Simulation summary

* wurtzite ZnS (space group P63mc), lattices: solute 203 host 501, kelvin: 1200: lattice Monte Carlo equilibrium solubility of the Mg compound in the host phase 6.3 %, equilibrium concentration of the host compound in the neighboring NaCl-type phase 0.3 %, ΔG_sol per solute formula unit (dilute limit, without the ideal mixing entropy) 300 meV
* wurtzite OZn (space group P6_3mc), kelvin: 1200: lattice Monte Carlo equilibrium solubility of the Mg compound in the host phase 11.2 %, equilibrium concentration of the host compound in the neighboring NaCl-type phase 30.8 %, ΔG_sol per solute formula unit (dilute limit, without the ideal mixing entropy) 179 meV